Relaxed structures from a DFT study of an O vacancy near the interface of orthorhombic Hf0.5Zr0.5O2(100) on amorphous Al2O3

They can include metastable forms and reference structures, such as a clean host or a free molecule. Learned potentials proposed many of the starting structures, and made any amorphous part.

A periodic cell (Al108Hf50O361Zr50, charge +1, net moment 1 μB), relaxed in HSE06:
569
Lattice="11.3553 11.343 0 -11.2586 11.343 0 0 0 24.4208" pbc="T T T"
O -4.147 15.304 0.048
O 7.156 15.299 0.048
O -7.694 8.17 0.117
O 3.605 8.183 0.141
O -3.774 8.661 0.1
O 7.534 8.671 0.111
O -6.835 10.778 0.092
O 4.478 10.78 0.116
O -5.057 12.94 0.088
O 6.247 12.939 0.098
O 1.38 3.392 0.168
O -2.68 6.092 0.166
O 1.423 14.735 0.166
O -6.557 15.835 0.233
O 4.744 15.829 0.233
O -2.636 17.446 0.17
O -1.238 10.066 0.386
O 10.072 10.069 0.396
O -0.169 6.452 0.515
O -9.505 10.985 0.523
O 1.807 10.988 0.542
O -2.277 13.528 0.495
O 9.042 13.528 0.509
O -0.131 17.791 0.524
Zr -4.909 11.108 0.929
Zr 6.41 11.114 0.951
Zr -2.438 4.238 1.145
Zr 4.145 6.378 1.056
Zr -9.347 12.977 1.128
Zr 1.956 12.988 1.129
Zr -2.389 15.593 1.143
Zr 4.186 17.719 1.053
Zr -0.21 8.3 1.231
Zr -0.161 19.651 1.226
Hf 1.078 5.061 1.412
Hf 1.117 16.401 1.42
Hf -3.762 7.194 1.49
Hf -8.068 9.727 1.457
Hf 3.242 9.737 1.483
Hf -1.414 11.959 1.518
Hf -5.716 14.384 1.462
Hf 5.587 14.385 1.469
Hf -3.708 18.553 1.506
Hf 9.922 11.957 1.553
O -7.481 13.173 1.803
O 3.816 13.162 1.827
O -3.169 10.953 1.953
O 8.152 10.962 1.97
O -0.661 4.075 2.095
O 1.514 8.657 2.114
O -0.612 15.371 2.087
O 1.578 19.95 2.073
O -5.388 6.166 2.232
O 5.928 6.177 2.236
O -1.875 7.916 2.404
O -1.813 19.269 2.425
O 0.416 1.148 2.49
O 2.792 5.65 2.52
O -6.227 10.215 2.462
O 5.071 10.229 2.503
O 0.439 12.47 2.455
O 2.838 16.976 2.524
O -3.942 14.749 2.559
O 7.351 14.757 2.562
O -7.46 7.998 2.736
O -5.205 12.564 2.706
O 6.099 12.567 2.71
O 1.623 3.406 2.787
O -2.946 5.667 2.798
O 3.845 8.009 2.754
O -0.786 10.263 2.848
O 1.669 14.724 2.795
O -2.89 17.011 2.795
O -0.706 21.638 2.879
O 0.38 6.464 3.086
O -4.225 8.538 3.088
O 7.089 8.552 3.103
O -8.659 10.951 3.115
O 0.427 17.756 3.097
O 2.637 10.957 3.182
O -1.848 13.09 3.218
O 9.448 13.125 3.215
O -6.37 15.296 3.212
O 4.925 15.285 3.225
Zr -2.563 9.637 3.689
Zr 8.791 9.659 3.703
Zr -6.912 11.976 3.719
Zr 4.389 11.996 3.741
Zr -0.158 2.895 3.78
Zr 2.116 7.432 3.799
Zr -0.115 14.217 3.781
Zr 2.152 18.776 3.787
Zr -4.717 5.131 3.862
Zr -4.66 16.468 3.86
Hf 0.737 10.865 3.998
Hf 3.078 4.079 4.104
Hf -1.423 6.37 4.066
Hf -5.994 8.65 4.087
Hf 5.325 8.656 4.102
Hf -10.502 10.903 4.101
Hf -3.693 13.183 4.069
Hf 7.61 13.189 4.074
Hf 3.118 15.435 4.113
Hf -1.376 17.718 4.075
O -3.564 11.12 4.63
O 7.726 11.117 4.637
O -8.057 13.367 4.63
O -1.266 4.356 4.68
O -5.85 6.619 4.706
O 5.48 6.621 4.702
O 1.059 8.939 4.712
O 3.228 13.363 4.671
O -1.227 15.687 4.662
O 1.009 20.213 4.655
O 0.161 1.29 5.127
O 2.431 5.819 5.112
O -2.066 8.11 5.075
O -6.605 10.395 5.117
O 0.372 12.563 5.112
O 2.472 17.18 5.124
O -2.043 19.455 5.092
O 4.621 10.403 5.174
O -4.291 14.87 5.182
O 6.994 14.882 5.183
O 1.333 3.548 5.413
O -3.194 5.835 5.38
O -7.739 8.129 5.386
O 3.588 8.093 5.403
O -0.895 10.379 5.431
O 10.389 10.379 5.449
O -5.426 12.638 5.38
O 5.865 12.64 5.376
O 1.355 14.921 5.411
O -3.144 17.174 5.382
O -0.128 6.611 5.788
O -4.654 8.868 5.781
O 6.619 8.878 5.808
O -9.202 11.1 5.83
O -2.332 13.384 5.797
O 8.905 13.383 5.824
O -6.883 15.641 5.828
O 4.394 15.645 5.843
O -0.121 17.937 5.806
Zr -2.548 4.088 6.415
Zr 4.256 6.332 6.401
Zr -0.279 8.644 6.409
Zr -4.789 10.897 6.392
Zr 6.529 10.913 6.401
Zr -9.293 13.132 6.408
Zr 2.013 13.232 6.447
Zr -2.489 15.432 6.407
Zr 4.285 17.712 6.411
Zr -0.243 19.99 6.408
Hf 0.975 5.152 6.717
Hf -3.531 7.427 6.711
Hf -8.043 9.704 6.745
Hf -1.266 11.948 6.73
Hf 10.042 11.971 6.728
Hf -5.744 14.212 6.748
Hf 5.554 14.227 6.745
Hf 1.013 16.523 6.728
Hf -3.482 18.773 6.713
Hf 3.341 9.631 6.795
O -0.715 4.011 7.31
O -5.218 6.278 7.255
O 6.095 6.273 7.256
O 1.554 8.64 7.319
O -2.978 10.845 7.314
O 8.321 10.844 7.322
O -7.463 13.076 7.309
O 3.85 13.071 7.304
O -0.659 15.346 7.31
O 1.588 19.948 7.307
O 0.469 1.127 7.731
O 2.74 5.688 7.697
O 0.531 12.449 7.698
O 2.786 17.025 7.71
O -1.768 7.963 7.753
O -6.248 10.213 7.792
O 5.087 10.197 7.83
O -3.973 14.755 7.751
O 7.321 14.766 7.756
O -1.72 19.308 7.763
O -2.847 5.684 7.988
O -7.401 7.966 8.006
O 3.912 7.977 8.009
O -0.655 10.209 8.039
O -5.104 12.501 8.044
O 6.2 12.507 8.044
O -2.794 17.026 7.985
O -0.606 21.562 8.042
O 1.625 3.406 8.059
O 1.679 14.74 8.055
O 0.396 6.319 8.439
O -4.125 8.535 8.442
O 2.699 10.854 8.414
O 7.193 8.519 8.456
O -8.603 10.825 8.498
O -1.829 13.119 8.476
O 9.47 13.133 8.481
O -6.339 15.342 8.479
O 4.964 15.34 8.486
O 0.442 17.655 8.453
Zr -4.664 5.166 9.013
Zr 2.131 7.378 9.02
Zr -4.609 16.505 9.011
Zr 2.185 18.737 9.015
Zr -0.179 2.874 9.052
Zr -2.452 9.715 9.089
Zr 8.863 9.72 9.091
Zr -6.855 11.927 9.053
Zr 4.458 11.937 9.053
Zr -0.144 14.218 9.055
Hf -10.466 10.821 9.304
Hf 0.85 10.811 9.288
Hf 3.124 3.998 9.373
Hf -1.407 6.394 9.354
Hf -5.906 8.578 9.406
Hf 5.424 8.577 9.432
Hf -3.631 13.194 9.42
Hf 7.676 13.199 9.425
Hf 3.174 15.358 9.382
Hf -1.362 17.745 9.358
O -5.911 6.542 9.83
O 5.4 6.538 9.828
O 0.966 8.818 9.926
O 3.27 13.32 9.943
O 1.003 20.162 9.929
O -1.208 4.378 10.004
O -3.567 11.177 9.982
O 7.733 11.178 9.983
O -8.037 13.315 9.952
O -1.164 15.717 9.998
O 2.477 5.733 10.234
O 2.517 17.086 10.242
O 0.219 1.202 10.296
O 0.283 12.539 10.267
O -4.199 14.939 10.331
O 7.102 14.943 10.337
O -1.985 8.122 10.412
O -1.942 19.468 10.421
O -3.22 5.893 10.545
O -6.544 10.337 10.507
O 4.758 10.341 10.511
O -3.171 17.234 10.547
O -0.974 10.441 10.633
O 10.325 10.441 10.639
O 1.329 3.486 10.726
O -7.762 8.067 10.666
O 3.549 8.061 10.666
O -5.497 12.696 10.724
O 5.805 12.7 10.725
O 1.374 14.83 10.72
O -4.498 8.906 10.997
O 6.805 8.907 11.01
O -0.158 6.622 11.17
O -9.179 10.932 11.195
O 2.141 10.931 11.162
O -2.338 13.372 11.156
O 8.956 13.373 11.165
O -6.873 15.58 11.229
O 4.427 15.585 11.228
O -0.122 17.963 11.179
Zr -9.378 12.906 11.537
Zr 1.929 12.904 11.523
Zr 4.116 6.278 11.641
Zr 4.16 17.63 11.643
Zr -2.675 4.166 11.657
Zr -0.231 8.762 11.652
Zr -4.783 10.863 11.705
Zr 6.525 10.871 11.711
Zr -2.625 15.506 11.656
Zr -0.185 20.106 11.656
Hf 0.804 5.057 11.895
Hf 0.856 16.403 11.893
Hf -3.419 7.423 11.963
Hf -3.367 18.763 11.971
Hf -7.909 9.543 12.122
Hf 3.401 9.54 12.119
Hf -1.249 11.954 12.185
Hf 10.062 11.961 12.187
Hf -5.933 14.07 12.239
Hf 5.373 14.077 12.239
O -5.395 6.856 12.336
O 5.913 6.854 12.337
O -0.851 4.133 12.659
O 2.362 5.934 12.726
O -2.858 10.686 12.718
O 8.445 10.691 12.72
O -0.801 15.475 12.655
O 2.41 17.277 12.732
O 1.517 8.544 12.787
O -7.845 13.326 12.774
O 3.459 13.326 12.764
O 1.563 19.886 12.792
O 0.389 1.651 12.93
O 0.436 12.994 12.914
O -4.15 14.72 12.958
O 7.153 14.725 12.962
O -2.99 5.712 13.097
O -1.62 8.092 13.125
O -0.172 10.361 13.11
O -2.941 17.053 13.099
O -1.573 19.436 13.131
O -0.13 21.704 13.116
O -6.092 9.79 13.175
O 5.214 9.794 13.179
O -5.154 12.251 13.219
O 6.151 12.257 13.221
O -7.485 7.709 13.433
O 3.824 7.71 13.431
O -3.909 8.257 13.833
O 7.397 8.26 13.835
O -1.876 1.982 13.907
Al -0.338 2.991 13.95
O 1.367 3.883 13.912
Al -5.673 7.811 13.89
Al 5.635 7.81 13.892
O -8.428 10.442 13.907
O 2.878 10.445 13.901
O -1.826 13.321 13.903
Al -0.289 14.331 13.943
O 1.415 15.223 13.91
Al 2.117 7.165 14.049
Al -2.629 9.511 14.089
Al 8.678 9.514 14.09
O -6.846 15.15 14.14
O 4.458 15.146 14.137
Al 2.163 18.509 14.053
Al 2.888 2.912 14.198
Al 1.209 9.918 14.201
Al 2.933 14.25 14.193
Al 1.256 21.262 14.203
Al -3.336 14.074 14.364
Al 7.968 14.076 14.366
O 0.318 6.381 14.463
O 0.365 17.723 14.467
Al -3.623 5.753 14.746
Al -1.121 7.363 14.739
Al -3.573 17.095 14.749
Al -1.072 18.709 14.744
O -5.377 6.087 14.786
O 5.932 6.088 14.789
Al -4.856 11.672 14.849
Al 6.451 11.675 14.851
Al -7.091 9.946 15.02
Al 4.216 9.949 15.016
Al 4.476 5.183 15.204
Al 4.524 16.523 15.201
O 1.592 8.429 15.289
O -3.524 10.552 15.272
O 7.783 10.555 15.275
O 1.637 19.772 15.293
O -3.215 4.15 15.412
Al 0.968 4.975 15.406
O 2.759 5.823 15.351
O -1.265 9.06 15.398
O -3.164 15.49 15.411
Al 1.014 16.314 15.404
O 2.806 17.163 15.354
O -1.218 20.406 15.404
O -6.027 8.53 15.491
O 5.279 8.531 15.492
O -4.255 13.156 15.497
O 7.051 13.158 15.5
O -0.501 3.883 15.587
O -10.525 10.978 15.645
O 0.781 10.976 15.642
O 2.386 13.445 15.552
O -8.918 13.452 15.558
O -0.454 15.221 15.584
O -2.379 6.607 15.732
O -2.332 17.951 15.733
O -6.24 11.319 15.812
O 5.067 11.32 15.813
O -8.064 9.931 16.536
O 3.242 9.933 16.533
Al -9.593 12.247 16.515
Al 1.713 12.243 16.515
Al -0.288 9.966 16.592
Al -0.239 21.312 16.595
Al -1.939 4.002 16.652
Al -1.889 15.342 16.653
O 4.446 4.903 16.956
Al -5.181 8.152 17
Al 6.125 8.153 17
Al 2.21 8.638 16.954
Al -3.093 10.308 16.969
Al 8.214 10.31 16.971
O 4.494 16.242 16.953
Al 2.257 19.981 16.957
O 1.167 5.237 17.225
Al -3.928 13.338 17.193
Al 7.379 13.337 17.197
O 1.212 16.578 17.224
O -2.225 2.337 17.265
O -3.446 8.632 17.332
O 7.86 8.634 17.334
O -2.176 13.678 17.267
O -4.656 6.464 17.425
O -1.489 10.908 17.446
O 9.819 10.912 17.45
O -4.607 17.808 17.426
Al 2.92 5.663 17.489
Al -6.965 10.999 17.5
Al 4.342 10.998 17.501
Al 2.967 17.003 17.483
Al -2.75 6.882 17.678
Al -2.702 18.227 17.677
O 0.478 1.39 17.755
O 3.085 7.382 17.781
O 0.714 9.163 17.813
O -3.947 11.646 17.766
O 7.36 11.646 17.772
O 0.525 12.727 17.756
O 3.133 18.722 17.778
O 0.762 20.509 17.816
O -5.959 9.418 17.932
O 5.346 9.417 17.933
O -8.469 11.974 17.861
O 2.838 11.975 17.861
O -4.81 14.574 17.897
O 6.495 14.571 17.902
Al -5.317 16.21 17.911
Al 5.989 16.208 17.909
O -2.328 5.08 17.989
O -2.276 16.425 17.988
Al -1.188 1.218 18.183
Al -1.142 12.555 18.188
O -0.979 7.146 18.268
O -0.933 18.493 18.267
Al 0.213 5.848 18.603
Al 0.258 17.193 18.6
O -6.2 11.644 19.005
O 5.104 11.637 19.012
Al -9.618 12.418 19.182
Al 1.69 12.418 19.182
O 3.097 5.34 19.308
Al 0.042 8.334 19.313
O 3.145 16.681 19.303
Al 0.088 19.677 19.314
O 1.209 6.994 19.499
Al -4.374 11.446 19.477
Al 6.932 11.442 19.483
O 1.256 18.337 19.495
Al -6.318 9.213 19.614
Al 4.986 9.218 19.617
O -3.332 6.805 19.725
O -5.405 16.289 19.675
O 5.901 16.287 19.674
O -3.284 18.152 19.727
O -1.141 2.084 19.768
O 1.658 2.83 19.759
O -0.468 4.714 19.768
Al 3.049 7.243 19.769
O -8.094 9.195 19.844
O 3.212 9.198 19.849
O -1.089 13.433 19.766
O 1.708 14.174 19.756
O -0.419 16.063 19.77
Al 3.096 18.581 19.765
O -6.324 7.476 19.874
O 4.981 7.479 19.878
Al -2.277 5.129 19.955
O -10.785 11.181 19.992
O 0.523 11.18 19.992
Al -2.227 16.477 19.957
O -1.476 8.897 20.144
O -2.523 11.497 20.069
O 8.777 11.492 20.084
O -1.43 20.242 20.148
Al 3.082 15.218 20.248
O -3.197 3.689 20.32
Al 3.033 3.875 20.251
Al -5.006 6.46 20.348
O -6.825 14.177 20.332
O 4.481 14.175 20.331
O -3.148 15.037 20.317
Al 0.057 3.177 20.407
Al 6.3 6.463 20.351
O -4.913 10.015 20.364
O 6.39 10.014 20.373
Al -6.82 12.422 20.446
O -4.474 12.976 20.368
O 6.828 12.973 20.373
Al 0.108 14.525 20.404
O -8.499 11.878 20.515
O 2.806 11.88 20.519
Al 4.487 12.42 20.453
Al -4.998 14.725 20.467
Al 6.307 14.723 20.464
Al -2.683 13.305 20.642
Al 8.621 13.3 20.648
Al -1.073 10.589 20.668
Al 10.233 10.591 20.672
Al -9.259 10.233 20.752
Al 2.049 10.236 20.759
O 0.823 8.934 20.984
O 0.869 20.276 20.98
Al -2.404 7.691 21.144
Al -2.36 19.039 21.149
O -1.989 5.985 21.564
O -1.943 17.334 21.567
O 3.033 7.171 21.824
O 3.079 18.507 21.815
O 2.49 4.287 21.942
O 2.541 15.63 21.942
O -3.568 8.707 22.037
O 7.738 8.715 22.045
O -6.267 11.641 21.972
O 5.039 11.644 21.984
O 0.186 2.745 22.12
O -4.892 6.257 22.085
Al -4.999 10.294 22.112
Al 6.308 10.296 22.123
O 0.24 14.094 22.117
O -4.842 17.607 22.088
O -5.048 14.879 22.282
O 6.253 14.873 22.282
Al 0.264 8.109 22.418
O -8.531 10.087 22.424
O 2.775 10.094 22.435
O -1.023 10.547 22.421
O 10.285 10.554 22.426
O -2.544 13.408 22.412
O 8.758 13.406 22.42
Al 0.31 19.454 22.416
O 0.462 6.351 22.452
O 0.508 17.696 22.455
O -6.016 8.889 22.567
O 5.289 8.894 22.584
Al 2.121 5.897 22.65
Al 2.166 17.24 22.652
Al -7.719 8.545 22.807
Al 3.585 8.55 22.825
Al 1.763 2.97 22.913
O -1.447 7.974 22.905
Al 1.816 14.314 22.913
O -1.4 19.321 22.909
Al -4.719 7.778 23.113
Al 6.59 7.784 23.121
Al -7.633 11.479 23.102
Al 3.68 11.479 23.122
Al -1.252 5.992 23.289
Al -1.206 17.342 23.292
Al -1.141 2.461 23.429
Al -2.469 9.566 23.407
Al 8.838 9.575 23.416
O -3.897 10.855 23.405
O 7.41 10.861 23.416
O -8.55 12.937 23.393
O 2.761 12.939 23.404
Al -1.089 13.81 23.418
Al 7.3 13.846 23.375
Al -3.997 13.851 23.376
Al -5.207 16.333 23.411
Al 6.095 16.327 23.41
O -1.27 4.218 23.786
O 0.804 8.929 23.849
Al 0.232 10.666 23.825
O -1.226 15.565 23.783
O 0.85 20.274 23.843
Al 0.281 22.013 23.827
O -0.176 1.086 24.236
O -0.133 12.426 24.218
O -5.391 6.68 24.339
O 5.915 6.688 24.343
O 2.427 5.827 24.378
O 2.465 17.165 24.382
